With r2SCAN ΔSCF on r2SCAN+rVV10 geometries, we obtain for a surface O atom (bonded to 2 Hf, and to B of the adsorbate; level with the adsorbate-free surface's top heavy atom) beside intact adsorbed BF3 on bare monoclinic HfO2(-111) (coverage 0.76 per nm²) (remark: its lab check passed, but had no case like this) a core-level O 1s binding energy (from the vacuum level of the adsorbate-free surface, calibrated to one measured line) of 536.19 eV, a core-level O 1s binding-energy shift (relative to the substrate's own line) of 0.70 eV, an initial-state part of the O 1s shift (relative to the substrate's own line) of -0.28 eV and a final-state (screening) part of the O 1s shift (relative to the substrate's own line) of 0.98 eV.